Calculated properties

A neutral Mg vacancy (V_{Mg}) in CoLaMg2Ba (space group #123) (30-site supercell) was studied in r²SCAN, where its density of states within about 0.4 eV of the Fermi level equals 0.724 states/eV per atom.
NbPdSi (space group P-62m) was studied in PET-OMat-S (machine-learned potential), where its shear modulus (Hill average) equals 74.30 GPa, its Young's modulus (Hill average) equals 196.7 GPa, its elastic constant C11 equals 276.1 GPa, its elastic constant C12 equals 119.3 GPa, its elastic constant C13 equals 165.5 GPa and its elastic constant C33 equals 221.0 GPa.
The (1 0 0) face of NbNaK2O4 (space group #82) (14.3 Å thick layer) was studied in r²SCAN (remark: doubtful: it includes the strain energy of another functional's geometry), where its surface energy equals 0.4 J/m2.
The (0 1 0) face of Ga5Ge (space group #65) (11.9 Å thick layer) was studied in vdW-DF3-opt2, where its work function equals 4.5 eV.